Computed values

CaIn2GeO6 [R3], R3 order with 60% unlike pairs
functional: r²SCAN
energy relative to the R3̄ ordering with 40% unlike pairs: 35.47 meV per atom